DFT results

## GB diffusion of Cl in the Σ5 (210)[001] symmetric tilt GB of fcc Au
RPBE results
remark: the same calculation in r2SCAN missed its lab check; may depend on the cell's width
vacancy-mediated migration barrier of substitutional Cl on Au sites along [1-20], as an Cl–vacancy pair: 0.61 eV
activation energy for migration of the Cl interstitial or interstitialcy along [001]: 0.49 eV
activation energy for migration of the Cl interstitial or interstitialcy along [1-20]: 0.46 eV